| compound | symmetry | method | remark | E_mix (ref. SrGeH6 and SrSiH6, both R-3m) [meV/atom] |
|---|---|---|---|---|
| ordered SrSi0.5Ge0.5H6 | R-3m | SCAN | doubtful: the cell and its end members may not have kept one structure | 0.989 |